First-principles data

the aqueous oxidation of the Ge-H bond of Ge(SiH3)2(OH)-H (a cluster model of SiGe) by HO2⁻, 3 further explicit waters, etchant at 1 mol/L, one-step oxidation
functional: B3LYP-D4/C-PCM
remark: this method missed its lab check; ωB97M-V's barriers for Ge and SiGe are far above those from measured etch rates
Gibbs energy rise at 25 °C (between the two points that set ωB97M-V's barrier): 99.6 kJ/mol

the aqueous cleavage of the Si-N bond of Si(NH2)2(OH)-NH2 (a cluster model of silicon nitride) by H3PO4 with H3O⁺, 3 further explicit waters, etchant at 1 mol/L, its parts already together, associative path
functional: B3LYP-D4/C-PCM
remark: this method missed its lab check; ωB97M-V's Si-N barriers are far below those from measured etch rates
Gibbs energy rise at 25 °C (between the two points that set ωB97M-V's barrier): 38.7 kJ/mol

Ga–P bond oxidation in Ga(OH)2(H2O)-PH2 (GaP cluster model) by aqueous H2O2, stepwise oxidation, etchant concentration 1 mol/L, no extra explicit H2O
functional: B3LYP-D4/C-PCM
remark: this method missed its lab check; B3LYP-D4 and ωB97M-V disagree, so the saddle may be misplaced; the metal has fewer neighbors than in many solids, so may react far more easily than its film; the metal may hold too few waters; ωB97M-V's barriers on metals are below measured ones
Gibbs energy rise at 25 °C (between the two points that set ωB97M-V's barrier): 65.0 kJ/mol

aqueous cleavage of the Ge-O bond of Ge(GeH3)2(OH)-OGeH3 (a cluster model of germanium's native oxide) by water, model with 3 extra explicit waters, reacting directly in pure water without forming an adduct
functional: B3LYP-D4/C-PCM
remark: this method missed its lab check
Gibbs energy rise at 25 °C (between the two points that set ωB97M-V's barrier): 87.7 kJ/mol

the aqueous cleavage of the Ga-O bond of GaF2(H2O)-OGa(OH)2(H2O) (a cluster model of Ga2O3) by HCl, 3 further explicit waters, etchant at 1 mol/L, its parts already together, a path on which the metal first binds the new group
functional: B3LYP-D4/C-PCM
remark: this method missed its lab check; the metal has fewer neighbors than in many solids, so may react far more easily than its film; the metal may hold too few waters; ωB97M-V's barriers on metals are below measured ones; forms with a further bridge, which can be much lower, were left out
Gibbs energy rise at 25 °C (between the two points that set ωB97M-V's barrier): 22.0 kJ/mol

aqueous-phase Si–N bond breaking by HF in silicon nitride modeled by the Si(NH2)2(OH)-NHSiH3 cluster, 1 M etchant, no further explicit water, associative path
functional: B3LYP-D4/C-PCM
remark: this method missed its lab check; probably overstates the barrier, as another protonated group would leave first; ωB97M-V's Si-N barriers are far below those from measured etch rates
Gibbs energy rise at 25 °C (between the two points that set ωB97M-V's barrier): 112.3 kJ/mol

the aqueous cleavage of the Si-C bond of SiF3-CH=CH2 (a cluster model of a low-k film, as made or after a plasma) by acid hydrolysis with H3O⁺, 3 further explicit waters, etchant at 1 mol/L, associative path
functional: B3LYP-D4/C-PCM
remark: this method missed its lab check; probably too high, as the hydronium must stay beside the bond
Gibbs energy rise at 25 °C (between the two points that set ωB97M-V's barrier): 145.8 kJ/mol

the aqueous cleavage of the Si-Si bond of SiF3-Si(SiH3)(GeH3)2 (a cluster model of SiGe) by water, 3 further explicit waters, in pure water, associative path
functional: B3LYP-D4/C-PCM
remark: this method missed its lab check
Gibbs energy rise at 25 °C (between the two points that set ωB97M-V's barrier): 95.6 kJ/mol

cleavage of the Ti–O bond by aqueous OH⁻ in the Ti(OH)2F-OTi(OH)3 cluster model of TiO2, hydrolysis in 1 M etchant with 3 extra explicit solvent waters
functional: B3LYP-D4/C-PCM
remark: this method missed its lab check; the metal has fewer neighbors than in many solids, so may react far more easily than its film; the metal may hold too few waters; ωB97M-V's barriers on metals are below measured ones; forms with a further bridge, which can be much lower, were left out
Gibbs energy rise at 25 °C (between the two points that set ωB97M-V's barrier): 31.4 kJ/mol

cleavage of the In–P bond by aqueous OH⁻ in the In(OH)2(H2O)-PH2 cluster model of InP, hydrolysis in 1 M etchant with 4 extra explicit solvent waters
functional: B3LYP-D4/C-PCM
remark: this method missed its lab check; the metal has fewer neighbors than in many solids, so may react far more easily than its film; the metal may hold too few waters; ωB97M-V's barriers on metals are below measured ones
Gibbs energy rise at 25 °C (between the two points that set ωB97M-V's barrier): 124.3 kJ/mol

cleavage of the Si–Ge bond by aqueous NH2O⁻ in the Si(GeH3)3-GeH3 cluster model of SiGe, explicit solvation by 3 further H2O, 1 mol dm⁻³ etchant, by an associative mechanism
functional: B3LYP-D4/C-PCM
remark: this method missed its lab check; ωB97M-V's barriers for Ge and SiGe are far above those from measured etch rates
Gibbs energy rise at 25 °C (between the two points that set ωB97M-V's barrier): 80.7 kJ/mol

the aqueous cleavage of the Si-Ge bond of SiH3-GeH3 (a cluster model of SiGe) by water (helped by H3PO4), 3 further explicit waters, etchant at 1 mol/L, direct path with no adduct
functional: B3LYP-D4/C-PCM
remark: this method missed its lab check; ωB97M-V's barriers for Ge and SiGe are far above those from measured etch rates
Gibbs energy rise at 25 °C (between the two points that set ωB97M-V's barrier): 131.7 kJ/mol

aqueous etch step in which H2O cleaves the Ge-Ge bond of GeH2(OH)-GeH3 (cluster model of Ge) with assistance from NH3, explicit solvation by 3 further H2O, 1 mol dm⁻³ etchant, by an associative mechanism
functional: B3LYP-D4/C-PCM
remark: this method missed its lab check; ωB97M-V's barriers for Ge and SiGe are far above those from measured etch rates
Gibbs energy rise at 25 °C (between the two points that set ωB97M-V's barrier): 113.3 kJ/mol

the aqueous cleavage of the Ge-O bond of Ge(SiH3)3-OH (a cluster model of SiGe) by OH⁻, 3 further explicit waters, etchant at 1 mol/L, associative path
functional: B3LYP-D4/C-PCM
remark: this method missed its lab check
Gibbs energy rise at 25 °C (between the two points that set ωB97M-V's barrier): 35.9 kJ/mol

the aqueous cleavage of the Zr-O bond of Zr(OH)3-OZr(OH)3 (a cluster model of ZrO2) by F⁻, 1 further explicit water, etchant at 1 mol/L, a path on which the metal first binds the new group
functional: B3LYP-D4/C-PCM
remark: this method missed its lab check; the metal has fewer neighbors than in many solids, so may react far more easily than its film; the metal may hold too few waters; with so few waters the barrier may be far off; ωB97M-V's barriers on metals are below measured ones; forms with a further bridge, which can be much lower, were left out
Gibbs energy rise at 25 °C (between the two points that set ωB97M-V's barrier): 63.7 kJ/mol

aqueous cleavage of the Si-Sb bond of SiF3-SbH2 (a cluster model of antimony-doped silicon) by F⁻, explicit solvation by 3 further H2O, 1 mol dm⁻³ etchant, by an associative mechanism
functional: B3LYP-D4/C-PCM
remark: this method missed its lab check; rough, as its top isn't a saddle
Gibbs energy rise at 25 °C (between the two points that set ωB97M-V's barrier): 36.0 kJ/mol

Si–N bond cleavage by H3PO4 together with H3O⁺ in the silicon nitride cluster model Si(NH2)F2-N(SiH3)2 in aqueous solution, extra explicit H2O: 3, etchant: 1 mol/L, preassociated, mechanism: associative
functional: B3LYP-D4/C-PCM
remark: this method missed its lab check; probably overstates the barrier, as another protonated group would leave first; ωB97M-V's Si-N barriers are far below those from measured etch rates
Gibbs energy rise at 25 °C (between the two points that set ωB97M-V's barrier): 29.4 kJ/mol

the aqueous cleavage of the Si-N bond of Si(NH2)(OH)2-NHSiH3 (a cluster model of silicon nitride) by two HF, 3 further explicit waters, etchant at 1 mol/L, its parts already together, associative path
functional: B3LYP-D4/C-PCM
remark: this method missed its lab check; probably overstates the barrier, as another protonated group would leave first; ωB97M-V's Si-N barriers are far below those from measured etch rates
Gibbs energy rise at 25 °C (between the two points that set ωB97M-V's barrier): 20.6 kJ/mol

cleavage of the Ge–O bond by aqueous OH⁻ in the Ge(OH)3-OGe(OH)3 cluster model of GeO2, explicit solvation by 4 further H2O, 1 mol dm⁻³ etchant, by an associative mechanism
functional: B3LYP-D4/C-PCM
remark: this method missed its lab check
Gibbs energy rise at 25 °C (between the two points that set ωB97M-V's barrier): 28.6 kJ/mol

cleavage of the Ga–N bond by aqueous HF2⁻ in the Ga(OH)2(H2O)-NHGa(OH)2(H2O) cluster model of GaN, plus 3 explicit H2O, etchant conc. 1 M, route beginning with attachment of the incoming group to the metal
functional: B3LYP-D4/C-PCM
remark: this method missed its lab check; the metal has fewer neighbors than in many solids, so may react far more easily than its film; the metal may hold too few waters; ωB97M-V's barriers on metals are below measured ones; forms with a further bridge, which can be much lower, were left out
Gibbs energy rise at 25 °C (between the two points that set ωB97M-V's barrier): 50.0 kJ/mol

aqueous oxidation of the Si-H bond of SiH2(SiH3)-H (a cluster model of silicon) by H2O2 with HCl, microsolvated by 3 additional waters, 1 M etchant with its components preassociated, oxidation in a single step
functional: B3LYP-D4/C-PCM
remark: this method missed its lab check
Gibbs energy rise at 25 °C (between the two points that set ωB97M-V's barrier): 117.7 kJ/mol

cleavage of the Si–O bond in the cluster model Si(NH2)3–OSiH3 of silicon oxynitride by two HF in water, extra explicit H2O: 3, etchant: 1 mol/L, preassociated, mechanism: associative
functional: B3LYP-D4/C-PCM
remark: this method missed its lab check; probably overstates the barrier, as another protonated group would leave first
Gibbs energy rise at 25 °C (between the two points that set ωB97M-V's barrier): 68.2 kJ/mol

cleavage of the Si–Ge bond by aqueous OH⁻ in the Si(GeH3)(OH)2-GeH3 cluster model of SiGe, explicit solvation by 4 further H2O, 1 mol dm⁻³ etchant, by an associative mechanism
functional: B3LYP-D4/C-PCM
remark: this method missed its lab check; ωB97M-V's barriers for Ge and SiGe are far above those from measured etch rates
Gibbs energy rise at 25 °C (between the two points that set ωB97M-V's barrier): 70.4 kJ/mol

H2F3⁻-mediated cleavage of the Si-O bond of Si(OH)2F-OH in water, explicit solvation by 3 further H2O, 1 mol dm⁻³ etchant, by an associative mechanism
functional: B3LYP-D4/C-PCM
remark: this method missed its lab check
Gibbs energy rise at 25 °C (between the two points that set ωB97M-V's barrier): 35.9 kJ/mol

cleavage of the Al–P bond by aqueous OH⁻ in the Al(OH)2(H2O)-PH2 cluster model of AlP, hydrolysis in 1 M etchant with 3 extra explicit solvent waters
functional: B3LYP-D4/C-PCM
remark: this method missed its lab check; the metal has fewer neighbors than in many solids, so may react far more easily than its film; the metal may hold too few waters; ωB97M-V's barriers on metals are below measured ones
Gibbs energy rise at 25 °C (between the two points that set ωB97M-V's barrier): 44.1 kJ/mol